Simulation summary

Calculations on the band of the O-H stretch of hydrogen-bonded OH bonded to Si (the lower in wavenumber of 2 such; 2 modes per cell) at the reacting site after the step O-H* + Si(nPr)(OMe)3 → O-Si(OMe)3* + C3H8 on amorphous SiO2 with 4.1 OH per nm² (1.5 nm² cell) with GGA-PBEsol (remark: not checked against measurements; one small patch, and a learned potential made the glass; the product may have lower forms) yield an infrared intensity (per cell, field normal to the surface) of 200 km/mol.